nickel monosilicide (NiSi) in #62, vacancy-mediated migration of sodium, at a Si lattice site with a paired Si vacancy, cell axes ordered b < a < c / optB86b-vdW on r2SCAN geometries (remark: not checked against measurements; activation energies built on it missed their lab check) / activation energy for migration in the [010] direction: 1.47 eV / E_m (3D), upper bound: 1.72 eV / peak energy of the highest impurity–vacancy exchange step, measured from the most strongly bound impurity–vacancy pair: 0.26 eV
pentatungsten trisilicide (W₅Si₃) in #140, V_Si defect / r2SCAN (remark: this method missed its lab check on diffusion in compounds; a lower path may exist) / migration barrier in the basal plane: 5.83 eV / E_a for diffusion in the a–b plane, formation energy included, stoichiometric material at 300 °C: 6.57 eV
diffusion of the Si self-interstitial in bulk C11b WSi2 / RPBE (remark: not checked against measurements) / migration energy: 0.40 eV
tungsten (W) in #229, V_W defect / r2SCAN (remark: this method missed its lab check on diffusion in compounds, but not in pure metals) / migration barrier: 1.88 eV / total diffusion activation energy (formation + migration): 5.50 eV
β-Si3N4 in P63/m, P migration by the interstitial mechanism, path: the lowest for long-range travel along one line, charge -1 / HSE06 (remark: not checked against measurements) / migration barrier: 0.72 eV / ΔV_m (> 0 if the migration barrier rises under compression): -1.8 Å^3 / ∂E_m/∂ε_biax in the (001) plane, tensile strain positive: 51 meV/% / min. dE_m/dε over orientations (uniaxial stress ∥ [100], tensile ε > 0): -61 meV/% / maximum strain derivative of the migration barrier over orientations, uniaxial stress along [100] (tensile strain positive): 107 meV/%
iridium oxide (IrO₂) in #136, vacancy-mediated migration of ruthenium, Ir-site substitutional–vacancy pair, vacancy also on the Ir site / r2SCAN (remark: not checked against measurements; a lower path may be missing; activation energies built on it missed their lab check) / activation energy for migration in three dimensions: 4.84 eV / peak energy of the highest impurity–vacancy exchange step, measured from the most strongly bound impurity–vacancy pair: 4.30 eV
MgO in Fm-3m, In migration by the interstitial mechanism, path: the lowest for long-range travel, charge +1 / HSE06 (remark: not checked against measurements) / migration barrier: 1.17 eV
diffusion of the Ti self-interstitial in bulk C54 TiSi2 / RPBE (remark: the same calculation in r2SCAN missed its lab check; a path might leave an antisite behind) / migration energy: 0.95 eV